{"formula": "gaseous BMe2(PH3)", "case": "name: dimethyl(phosphine)boron", "xc": "binary-encounter-Bethe (BEB) theory on Hartree-Fock orbitals with an ωB97M-V threshold", "remark": "not checked against measurements", "total electron-impact ionization cross section at 8 eV [Å²]": 0.632, "total electron-impact ionization cross section at 10 eV [Å²]": 1.15, "total electron-impact ionization cross section at 12 eV [Å²]": 1.58, "total electron-impact ionization cross section at 15 eV [Å²]": 2.76, "total electron-impact ionization cross section at 20 eV [Å²]": 5.83, "total electron-impact ionization cross section at 30 eV [Å²]": 9.96}
{"formula": "Al1 N1", "case": "Si_N, charge +1, spin 1, about Cs symmetry, nucleus: N with 4 Al at 1.86 to 1.89 Å, 3.05 Å from the atom with the most spin", "xc": "r2SCAN on HSE06 geometries", "remark": "in a test radical the isotropic part was over 25% off the all-electron value", "isotropic hyperfine parameter A_iso of ¹⁴N [MHz]": 4.77, "¹⁴N anisotropic hyperfine constant b (A∥ = a + 2b) [MHz]": 1.48}
{"formula": "the gas-phase dissociative ionization e⁻ + MoCl4(OEt) → MoCl3(OEt)⁺ + Cl + 2 e⁻", "xc": "B2GP-PLYP-D3(BJ)//ωB97X-D3(BJ)", "remark": "not checked against measurements", "thermochemical threshold at 0 K [eV]": 10.28}
{"formula": "3C-SiC", "sg": "F-43m", "case": "Er on C's site, charge +3, Er relaxed off the site, like an interstitial beside a vacancy, no free-carrier scattering", "xc": "PBEsol (partly with r2SCAN force constants) + T-matrix and Boltzmann transport", "remark": "the same calculation in r2SCAN missed its lab check on dopants that give free carriers; the defect's scattering is probably a little low; may not be converged in the phonon mesh; from a small supercell, whose images affect the defect strongly", "defect concentration at which κ_latt(300 K) is 10% below its defect-free value [per cm³]": 1.4e+18, "defect concentration at which κ_latt(300 K) is 50% below its defect-free value [per cm³]": 1.9e+19}
{"formula": "solid Al(C7H11N2)(Me)2 (C7H11N2 has SMILES CN(C)Cc1ccc[n-]1)", "case": "molecular crystal, space group P21/c, 4 formula units per primitive cell", "xc": "rev-vdW-DF2", "density [g cm⁻³]": 1.127, "lattice parameter along the unique axis [Å]": 9.010}
{"formula": "C1 V1", "sg": "Fm-3m", "case": "Va_V×, reconstructed, with host C displaced off the lattice sites, removed V referred to the pure element", "xc": "r2SCAN+rVV10 on rescaled r2SCAN geometries", "remark": "not checked against measurements; run without spin, though r2SCAN would give the crystal moments", "formation energy E_f [eV]": 4.7}
{"formula": "polar Pca2_1 ZrO2(001) slab between the (110) faces of two niobium electrodes shorted together", "case": "8 cation planes thick, bcc Nb strained to fit the film, abrupt single-domain model, polarization counted from cubic fluorite", "xc": "PBEsol on r2SCAN+rVV10 geometries", "remark": "the same calculation in r2SCAN+rVV10 missed its lab check; includes any change in the interface's bonding", "electron barrier change ΔΦn upon polarization switching (away from the electrode minus toward it) [eV]": 0.24}
{"formula": "MoOCl4(a) + Si(a) → MoOCl3(a) + SiCl(a) on Mo3Si(110) (Si-terminated)", "xc": "harmonic transition-state theory on optB88-vdW//rev-vdW-DF2", "remark": "the same calculation in rev-vdW-DF2 missed its lab check on barriers", "log10 of the forward rate constant in s⁻¹ at 200 °C, per site at unit coverages": 5.7, "log10 of the forward rate constant in s⁻¹ at 300 °C, per site at unit coverages": 6.9, "log10 of the forward rate constant in s⁻¹ at 400 °C, per site at unit coverages": 7.8, "log₁₀(k_−1/s⁻¹), reverse step, per site with θ = 1 for each reacting adsorbate, T = 300 °C": 4.1}
{"formula": "AlH2(EtCp) adsorbed on Al/Ni-terminated NiAl(110)", "xc": "optB88-vdW//rev-vdW-DF2", "remark": "the same calculation in rev-vdW-DF2 missed its lab check; some starts fell apart, so it may be short-lived", "adsorption energy, with more negative values meaning stronger binding [eV]": -2.17, "E_f [reference phases: Al(s), CH4(g), H2(g)] [eV]": 5.37}
{"formula": "Al0.67Sc0.33N:In (8.33 cat%), layered hexagonal structure with the layers fixed flat", "case": "stress-free, one quasi-random Al28Sc16In4N48 cell", "xc": "PBEsol", "remark": "the same calculation in HSE06 missed its lab check", "calculated E_gap (counting any defect levels) [eV]": 1.7}
{"formula": "charge-compensated Y-doped tetragonal HfO2 (P42/nmc) with Y on 12.5% of cation sites and vacancies on 3.12% of O sites", "case": "clamped to the polar phase's (111) plane at 0% biaxial strain, in its own lowest orientation, one quasi-random Hf28Y4O62 cell", "xc": "PBEsol", "remark": "not checked against measurements; the tetragonal cell is distorted, and is tetragonal only on average", "shortest pseudocubic lattice parameter [Å]": 5.110, "bpc (apc ≤ bpc ≤ cpc) [Å]": 5.115, "longest pseudocubic lattice constant [Å]": 5.117}
{"formula": "(0001) face of β-Si3N4 bearing 6.0 NH2 and 6.0 NH per 100 Å²", "case": "reaction N-SiH2(NEt2)* + N → N-SiH2(NEtCHMe)* + NH (hydrogen abstraction by a radical; following N-H* + SiH2(NEt2)2 → N-SiH2(NEt2)* + HNEt2; the grafted Si is bonded to one NH of the surface), 1.50 nm² cell", "xc": "transition-state theory on r2SCAN+rVV10", "remark": "not checked against measurements", "log10(r/s⁻¹) per free site from the gas at 1 Torr and 100 °C": 2.1, "log10(r/s⁻¹) per free site from the gas at 1 Torr and 200 °C": 2.7, "log10(r/s⁻¹) per free site from the gas at 1 Torr and 300 °C": 3.2, "log10(r/s⁻¹) per free site from the gas at 1 Torr and 400 °C": 3.5}
{"formula": "the gas-phase reaction SiH3(NSi2H6) + H2O → SiH3(OH) + disilazane", "case": "NSi2H6: disilylamido", "xc": "PBE0-D3(BJ)", "remark": "not checked against measurements; the barrier from the reactants' complex may be much higher", "one-step barrier height in enthalpy at 298 K with respect to the free reactants [kJ/mol]": 97.1, "entropic term ΔS‡ of the one-step barrier at 298 K and 1 bar, measured from separated reactants [J/(mol K)]": -150}
{"formula": "tetragonal (P42/nmc) Hf0.5Zr0.5O2 with Sc on 6.25% of the cation sites and compensating vacancies on 1.56% of the O sites", "case": "clamped to the polar phase's (001) plane at -2% biaxial strain, in its own lowest orientation, one quasi-random Hf15Zr15Sc2O63 cell", "xc": "r2SCAN+rVV10", "remark": "not checked against measurements", "shortest pseudocubic lattice parameter [Å]": 4.939, "bpc (apc ≤ bpc ≤ cpc) [Å]": 5.100, "longest pseudocubic lattice constant [Å]": 5.136}
{"formula": "Co(CH3)Cl···Al(CH3)2Cl product complex formed by gas-phase ligand exchange between CoCl2 and Al(CH3)3", "case": "quartet", "xc": "r2SCAN-D4//ωB97X-D3(BJ)", "remark": "not checked against measurements", "ΔH_298 with respect to the isolated reactants [kJ/mol]": -157.4}
{"formula": "an isolated pair of neutral P and S atoms", "case": "lowest electronic state found, relative to the separate atoms", "xc": "scalar-relativistic LDA", "remark": "not checked against measurements", "energy relative to the separated atoms at R = 0.4 Å [eV]": 1151.2, "energy relative to the separated atoms at R = 0.45 Å [eV]": 834.6, "energy relative to the separated atoms at R = 0.5 Å [eV]": 615.9, "energy relative to the separated atoms at R = 0.6 Å [eV]": 356.8, "energy relative to the separated atoms at R = 0.7 Å [eV]": 222.4, "energy relative to the separated atoms at R = 0.8 Å [eV]": 146.2}
{"formula": "bare Mo(110)", "case": "reaction [C8H17S]* + MoCl5 → Cl* + [C8H17S]MoCl4* at a full inhibitor layer of 1-octanethiol (bound by OctSH → C8H17S* + ½ H2; 5.9 per nm²), less one molecule per cell,, 1.54 nm² cell", "xc": "r2SCAN+rVV10", "remark": "the reference layer relaxed to a lower form", "shorter reacting Mo-S distance at the transition state [Å]": 2.47, "longer reacting Mo-S distance at the transition state [Å]": 3.59, "shorter reacting Mo-Cl distance at the transition state [Å]": 2.91, "longer reacting Mo-Cl distance at the transition state [Å]": 3.04}
{"formula": "interstitial N in the Σ5 (210)[001] symmetric tilt GB of CaF2-structured NiSi2", "case": "one solute atom per 1.30 nm²", "xc": "RPBE", "remark": "not checked against measurements; the cut leaves faces that lie above the crystal's plain ones", "change in ideal work of separation per segregant atom, Rice-Wang thermodynamic model, segregant at its most favourable site on either fracture surface (negative if embrittling) [eV]": -0.29}
{"formula": "SiCl2SiCl3* → SiCl3* + SiCl2* on the Si-terminated (10-11) surface of hexagonal MoSi2", "xc": "r2SCAN+rVV10//rev-vdW-DF2", "remark": "not checked against measurements", "reaction energy E_rxn, non-interacting separate adsorbates [eV]": -0.83}
{"formula": "iron–oxygen vacancy pair (Fe on the Ti site) located at the 180° (100) domain boundary in tetragonal PbTiO3", "case": "with a and b clamped to SrTiO3, charge +1, defect at (0.5, 0.5, 0.5) and (0, 0.5, 0.5) of the non-polar parent's cell, one defect per 65 Å² of wall, wall moving held flat", "xc": "LDA on r2SCAN+rVV10 geometries", "remark": "not checked against measurements; may not be converged with the cell's length", "pristine-wall migration barrier for the same area of wall [eV]": 0.360}
{"formula": "chlorine-passivated silicon (001) 2×1 surface having SB steps with rebonded edge atoms", "case": "reaction GeH2(g) + Cl* → GeH2Cl* (insertion in a surface bond) at a surface Si atom that is rebonded to a step, 4.73 nm² cell", "xc": "r2SCAN+rVV10", "product-state bond length of the newly formed Ge–Si bond [Å]": 2.38, "product-state bond length of the newly formed Ge–Cl bond [Å]": 2.15}
{"formula": "o-HfO2", "sg": "Pca21", "case": "C_O, charge +3, spin 1/2, on the O site with 4 Hf at a mean 2.18 Å, about C1 symmetry", "xc": "HSE06", "remark": "the electron may be partly the host's own", "total spin-up minus spin-down population of the C atoms [electrons]": 0.58, "total spin-up minus spin-down population of the Hf atoms [electrons]": 0.15, "total spin-up minus spin-down population of the O atoms [electrons]": 0.27}
{"formula": "wurtzite AlN(0001) film sandwiched between two W(110) electrodes under short-circuit boundary conditions", "case": "8 cation planes thick, bcc W strained to fit the film, abrupt single-domain model, planes counted from the interface that the polarization points away from", "xc": "r2SCAN+rVV10", "remark": "not checked against measurements", "electronic density of states D(EF) in cation layer 7 [per eV per cation]": 0.0038, "electronic density of states D(EF) in cation layer 8 [per eV per cation]": 0.021}
{"formula": "SiHF* on Si-terminated CoSi2(111)", "xc": "rev-vdW-DF2", "q_ads (Bader) [e]": 0.12, "ΔΦ_ads at an area of 1.12 nm² per adsorbate [eV]": 0.05, "highest harmonic vibrational frequency of the adsorbate [cm⁻¹]": 2145}
{"formula": "sinoite (Si2ON2)", "case": "Ru_Si", "xc": "DD-RSH-CAM", "dNN(Ru–N) at q = -4 [Å]": 2.07, "ruthenium displacement from the lattice site in the -4 charge state [Å]": 0.69}
{"formula": "a-SiO2 with a surface OH coverage of 4.1 per nm²", "case": "reaction O-H* + Mo(NtBu)2(NMe2)2 → O-Mo(NtBu)2(NMe2)* + HNMe2 (Mo(NtBu)2(NMe2)2 = bis(tert-butylimido)bis(dimethylamido)molybdenum) at a full inhibitor layer of (dimethylamino)trimethylsilane (bound by SiMe3(NMe2) + H* → SiC3H9* + C2H7N; 2.8 per nm²), 1.45 nm² cell, gas at 10 Pa", "xc": "transition-state theory on rev-vdW-DF2//r2SCAN+rVV10", "remark": "not checked against measurements; one patch of a glass that a learned potential made; the slab has a lower form; with estimated vibrations", "common logarithm of the net per-site reaction rate in s⁻¹ at 150 °C, competition from other reactions ignored": -29.5, "common logarithm of the net per-site reaction rate in s⁻¹ at 250 °C, competition from other reactions ignored": -25.4, "common logarithm of the net per-site reaction rate in s⁻¹ at 350 °C, competition from other reactions ignored": -22.6}
{"formula": "ZnS", "sg": "F-43m", "case": "perfect 60° dislocation, Burgers vector 1/2⟨110⟩, line along ⟨110⟩, glide plane (111), lowest core structure found, dipole array with cores 18 Å apart", "xc": "dielectric-dependent r2SCAN hybrid on r2SCAN geometries", "remark": "the same calculation in HSE06 missed its lab check", "topmost filled level over both cores, measured from the top of the bulk valence band, at a bulk gap of 3.95 eV [eV]": 1.03, "lowest unoccupied level relative to the bulk VBM (over both cores, bulk band gap 3.95 eV) [eV]": 3.68}
{"formula": "AlMe2(OiPr) adsorbed on bare Ge(100), with buckled dimers (p(2×2))", "case": "coverage 0.78 per nm², intact", "xc": "r2SCAN+rVV10", "E_def,surf [eV]": 0.24, "molecular deformation energy on adsorption [eV]": 0.95, "adsorbate-surface interaction energy E_int at the adsorbed geometry [eV]": -3.24, "nonlocal correlation contribution to the adsorption energy (dispersion) [eV]": -0.46}
{"formula": "intermediate in the aqueous cleavage of the Si-C bond of Si(OH)3-C≡CH (a cluster model of a low-k film, as made or after a plasma) by HF", "case": "3 further explicit waters, etchant at 1 mol/L, associative path; at this point: adduct", "xc": "B3LYP-D4/C-PCM", "silicon–carbon separation along the bond to the leaving group [Å]": 1.854, "length of the new Si-F bond [Å]": 1.738, "angle between the newly formed bond and the leaving-group bond [degrees]": 90}
{"formula": "InGaZnO4", "sg": "P2/m", "case": "Zn on Ga's site, with its cations ordered, in its lowest form at each charge", "xc": "HSE06", "remark": "the supercell may bias an open shell's anisotropy; not checked against measurements", "sensitivity of the defect formation energy to biaxial tensile strain in the (001) plane, charge state +1, electron chemical potential at the VBM [meV/%]": -24, "dE_f/dε (uniaxial stress ∥ [100], tensile ε > 0, q = +1, EF = E_VBM) [meV/%]": 1}
{"formula": "amorphous phase of In-Ga-Zn-O with 5:1:6 cation stoichiometry", "case": "Zn atom (bonded to 4 O; 3.57 Å from the defect) at an O vacancy holding two H (charge +2; as one H on metal and a hydroxyl; the missing O was bonded to 2 In and 1 Ga; nearest metals Ga at 1.7 Å, In at 2.1 Å, Zn at 3.2 Å, In at 3.3 Å and Zn at 3.4 Å)", "xc": "r2SCAN", "remark": "not checked against measurements; a learned potential made the glass; without the cell's charged background, about 0.2 eV higher per unit of positive charge; with the core hole its sign may differ", "Zn 1s binding energy shift in the initial-state approximation, relative to the Zn mean in the pristine film [eV]": 0.27, "Zn 1s binding energy shift in the initial-state approximation, relative to the same atom without the defect [eV]": 0.00}
{"formula": "rutile TiO2", "sg": "P42/mnm", "case": "interstitial H, charge 0, spin 1/2, about C1 symmetry", "xc": "PBEsol on HSE06 geometries", "total spin-up minus spin-down population of the H atoms [electrons]": 0.00, "total spin-up minus spin-down population of the O atoms [electrons]": 0.03, "total spin-up minus spin-down population of the Ti atoms [electrons]": 0.97}